Compound	Theory	Remark	Maximum possible log10 k∞ at 200 °C, k∞ in s⁻¹	Maximum possible log10 k∞ at 300 °C, k∞ in s⁻¹	Maximum possible log10 k∞ at 400 °C, k∞ in s⁻¹
gas-phase reaction NbF → Nb + F	a collision-limit estimate on r2SCAN-D4//PBE0-D3(BJ)	not checked against measurements; spin-orbit coupling is treated only roughly	-46.9	-36.0	-28.4
gas-phase reaction GaMe2(SiMe3) → GaMe2 + SiMe3	a collision-limit estimate on CCSD(T)//PBE0-D3(BJ)	not checked against measurements	-14.2	-8.6	-4.6
gas-phase reaction Si(allyl)(NMe2)3 → Si(NMe2)3 + allyl	a collision-limit estimate on CCSD(T)//PBE0-D3(BJ)	not checked against measurements; the program warned about an electronic state	-15.5	-9.3	-4.9
gas-phase reaction CoCp(CO)(PEt3) → CoCp(PEt3) + CO	a collision-limit estimate on ωB97M-V//PBE0-D3(BJ)	not checked against measurements; the functionals disagree widely	6.9	9.1	10.6